HSE06+D3 run on TiBr₂ (P6₃/mmc, #194), nonmagnetic calculation finished: computed direct gap E_g^dir = 1.31 eV, crystallographic density D_x = 5.43 g cm⁻³; vs expt.: TiBr2 (CdI2 type, P-3m1): density = 4.66 g/cm³ (X-ray diffraction)